an O vacancy beside 2 Y dopants that replace 2 Hf near the m-HfO2(001)/amorphous SiO2 interface (0.2 Å into the monoclinic HfO2 from interface 1) was studied in HISS (remark: one site in one model; one charge is only metastable; the defect moves or rebonds away from this site; the same calculation in HSE06 missed its lab check), where its CTL (0/-1) relative to the m-HfO2 VBM equals 7.96 eV.